First-principles data

r2SCAN+rVV10 gives the initially bare GaAs(110) surface at HCl coverage of 2.2 nm⁻² (1.35 nm² slab cell) (remark: from a provisional projection) a mean H-As ICOHP (added H bonded to 1 As) of -6.10 eV and a mean H-As bond order ICOBI (added H bonded to 1 As) of 0.94.